Calculated properties

tetragonal ordered Sc₀.₅In₀.₅N (space group P4/nmm) was studied in PET-MAD-S 1.6 (machine-learned potential), where its G_Hill equals 122.3 GPa, its aggregate Young's modulus Y (VRH) equals 302.6 GPa, its elastic stiffness c11 equals 375.7 GPa, its elastic stiffness c12 equals 69.57 GPa, its elastic stiffness c13 equals 131.6 GPa and its elastic stiffness c33 equals 308.8 GPa.
rhombohedral Sr₂SiCO₆ (space group R32) (+3% biaxial strain in the (0001) plane, other dimensions held) was studied in HSE06@PBE, where its calculated smallest direct gap equals 4.947 eV.
Within PBEsol, SrSnBi2 (space group I4/mmm) (+1.6% uniaxial strain along [110]) is found to have a mean transverse normal strain of -0.583 %.
Al3P2As (space group P3m1) (-2.4% biaxial strain in the (0001) plane) was studied in r²SCAN, where its average volume per atom equals 21 A^3/atom.